DFT results

1. gallium vacancy near the heterointerface of pseudomorphic Al0.25Ga0.75N grown on GaN(0001), d = 3.5 Å into Al0.25Ga0.75N from interface 2, (000-1) N-face of GaN abutting Al0.25Ga0.75N, NN: 4 N: DFT-HSE06 (remark: one site in one model) total spin magnetisation in charge state -3 0.00 μ_B, shortest N-N distance across the vacancy in charge state -3 3.53 Å
2. V_O + H near the interface of a-HfO2 on a-SiO2, in the amorphous HfO2, 2.7 Å away from interface 1: DFT-HSE06 (remark: one site in one model) total spin magnetisation in charge state +1 0.00 μ_B, nearest-neighbour distance of the H atom (H–Hf), q = +1 2.018 Å, IAO charge on the hydrogen atom (q = +1) -0.35 e
3. H at an interstitial site near the interface between the WS2 monolayer and its amorphous HfO2 overlayer, site 0.4 Å deep in the WS2 monolayer from interface 1, bound to 1 O (charge +1) or to 1 Hf (charge -1): HSE06+D3(BJ) (remark: one site in one model) total spin magnetisation in charge state +1 0.00 μ_B, nearest-neighbour distance of the H atom (H–O), q = +1 0.967 Å, IAO charge on the hydrogen atom (q = +1) 0.34 e
4. Ag adatom on a freestanding 1T-phase HfS2 monolayer: DFT-HSE06 (remark: such sites, shapes and spins missed their lab check) overall spin moment when the charge is +1 0.0 μ_B, separation between the Ag atom and its closest neighbour, S, for q = +1 2.62 Å, elevation of the silver atom above the sheet's outer plane of atoms with charge +1 1.57 Å, Bader (QTAIM) charge of the Ag atom, q = +1 0.58 e
5. interstitial hydrogen close to the interface between Al2O3 and In0.5Ga0.5As(110), 0.2 Å into the amorphous Al2O3 from interface 2, the lower (110) face of In0.5Ga0.5As against Al2O3, bonded to 1 As at charge +1, bonded to 1 Al + 1 Ga at charge -1: DFT-HSE06 (remark: one site in one model) total spin magnetisation in charge state -1 0.00 μ_B, nearest-neighbour distance of the H atom (H–Al), q = -1 1.673 Å, IAO charge on the hydrogen atom (q = -1) -0.20 e
6. silicon vacancy near the interface between SiO2 and Si0.75Ge0.25(110) strained to the Si lattice, distance into Si0.75Ge0.25 from interface 2: 0.8 Å, first coordination shell of 1 O and 3 Si: DFT-HSE06 (remark: one site in one model; its rebonding leaves an atom further out short of a bond) total spin magnetisation in charge state +2 0.00 μ_B, smallest O-Si spacing across the vacancy for defect charge +2 1.65 Å
7. near-interface O vacancy in HfSiO4/Si(001), in amorphous HfSiO4, 5.6 Å from interface 1 (HfSiO4 on the top Si(001) surface), site bonded to 1 Hf and 1 Si: DFT-HSE06 (remark: one site in one model) total spin magnetisation in charge state 0 0.00 μ_B, smallest Si-Hf spacing across the vacancy for defect charge 0 2.99 Å
8. C vacancy near the Al2O3/4H-SiC(0001) interface, within the 4H-SiC layer, 4.0 Å from its Si-polar (0001) face adjoining Al2O3 at interface 1, site bonded to 4 Si: DFT-HSE06 (remark: one site in one model) total spin magnetisation in charge state 0 0.00 μ_B, shortest Si-Si distance across the vacancy in charge state 0 2.66 Å
9. vacant N site close to the coherent, pseudomorphic Al0.5Ga0.5N/GaN(0001) interface, distance 1.5 Å into the Al0.5Ga0.5N from interface 2, N-face GaN(000-1) against Al0.5Ga0.5N, site coordinated by 2 Al + 2 Ga: DFT-HSE06 (remark: one site in one model) total spin magnetisation in charge state -1 0.00 μ_B, smallest Al-Ga spacing across the vacancy for defect charge -1 2.72 Å
10. a Si dangling bond (backed by two C and one N) with Sb in place of the Si near the interface of nitrided SiO2 on 4H-SiC(11-20), 0.7 Å into the 4H-SiC from interface 2: DFT-HSE06 (remark: one site in one model) total spin magnetisation in charge state 0 0.00 μ_B, nearest-neighbour distance of the Sb atom (Sb–N), q = 0 2.086 Å, IAO charge on the antimony atom (q = 0) 0.97 e
11. V_N–F complex near the Si3N4/polar GaN interface, Ga-face (0001) GaN/a-Si3N4 interface 1, 5.1 Å into the Si3N4: DFT-HSE06 (remark: one site in one model) total spin magnetisation in charge state +1 1 μ_B, nearest-neighbour distance of the F atom (F–Si), q = +1 1.614 Å, IAO charge on the fluorine atom (q = +1) -0.54 e, max. Hirshfeld spin per atom (Si, q = +1) 0.36 μ_B
12. B substituting for the Si atom at a dangling-bond site (three Si back bonds) near the HfO2/Si(001) interface, 0.7 Å from the bottom HfO2/Si(001) interface (interface 2), on the Si side: DFT-HSE06 (remark: one site in one model) total spin magnetisation in charge state 0 0.00 μ_B, nearest-neighbour distance of the B atom (B–Si), q = 0 2.012 Å, IAO charge on the boron atom (q = 0) -0.49 e
13. Ga vacancy near the interface of SiO2 on the polar faces of GaN, GaN side of interface 1, the Ga-face (0001) of GaN facing SiO2, 6.0 Å in, 4 N neighbours: DFT-HSE06 (remark: one site in one model; the defect moves or rebonds away from this site) total spin magnetisation in charge state +3 0.00 μ_B, shortest N-N distance across the vacancy in charge state +3 1.52 Å
14. a-ZrO2/a-Al2O3 interface with a nearby oxygen vacancy, at a depth of 0.0 Å in amorphous Al2O3 from interface 1, with 2 Al and 1 Zr nearest neighbors: DFT-HSE06 (remark: one site in one model) total spin magnetisation in charge state +1 1 μ_B, shortest Al-Al distance across the vacancy in charge state +1 3.44 Å, max. Hirshfeld spin per atom (Zr, q = +1) 0.38 μ_B
15. single F atom on free-standing 1H-WSe2 (monolayer), two Se vacancies, one per face, at the shortest possible distance, in the landing configuration: rev-vdW-DF2 on r²SCAN+rVV10 geometries magnetic moment from the integrated net spin density 1 μ_B